Calculated properties

At the DFT (PBEsol) level, monoclinic P21/c Hf0.75Zr0.25O2 with 12.5% cation-site Gd doping and 3.12% of O sites vacant for charge compensation (fully relaxed, single Hf21Zr7Gd4O62 SQS) (remark: not checked against measurements) shows an energy relative to the polar Pca21 phase of -27.7 meV per formula unit.
According to hybrid DFT (HSE06), a Co-for-Si substitution (Co_Si) in 3C-silicon carbide (3C polytype, charge 0, spin 1/2, about Cs symmetry, nucleus: Si with 4 C at 1.88 to 1.90 Å, 3.08 Å from the atom with the most spin, mean of 2 alike, the higher in isotropic coupling's size of 2 such) (remark: the isotropic part lacks core polarization) has an isotropic ²⁹Si hyperfine coupling a of -11.4 MHz and an axial ²⁹Si hyperfine coupling b (A∥ = a + 2b) of -0.80 MHz.
At the optB88-vdW//rev-vdW-DF2 level, the reaction RhCl3* + Si* → RhCl2* + SiCl* on Si-terminated MnP-type RhSi(011) (axes b < a < c) precovered with 12.6 Si per nm² (1.58 nm² cell) (remark: the same calculation in rev-vdW-DF2 missed its lab check on clean surfaces' barriers; the surface itself rearranges; the layer rearranges into a higher form than its reference, and a lower one may exist; it may split as it lands; the barrier may be too high, as the path starts above the reactants' lowest state; the search may have missed a lower arrangement of the layer; further bonds break past the saddle) shows an activation barrier from the separately adsorbed reactants of 2.19 eV.
At the HSE06 ΔSCF level, an Al atom (bonded to 1 F at 1.73 Å and 4 O at 1.80 to 1.96 Å; bonded to the added F; 1.7 Å into the amorphous Al2O3 from the interface) at an O vacancy with added F (charge +1; 1.4 Å into the amorphous Al2O3 from the interface) in a stack of bixbyite In2O3(001) capped with amorphous Al2O3 (remark: atoms' shifts narrowly missed their lab check; one small model of the interface; the frozen core made Al's shifts 12% off in test molecules) shows a core-level Al 2p binding-energy shift (relative to the mean line inside the amorphous Al2O3 without the defect) of 0.43 eV.